{"compound": "Cu4TiSe4", "space_group": "R3m", "system": "temperature: 300, bands: hse06, carriers: electrons, doping: 19", "method": "strained cells' stresses (r2SCAN)", "P-wave modulus M as provided to AMSET [GPa]": 89}
{"compound": "Cu6TiWTe8", "space_group": "F-43m", "method": "HSE06", "formation energy per atom [eV per atom]": -0.34}
{"compound": "Zr8Re", "space_group": "C2/m", "system": "(10-1) surface plane", "method": "r2SCAN", "surface energy γ [J/m2]": 1.64}
{"compound": "Mg5ZnSn6Sb12", "space_group": "P1", "system": "(31-2) surface plane", "method": "r2SCAN", "surface energy γ [J/m2]": 0.51}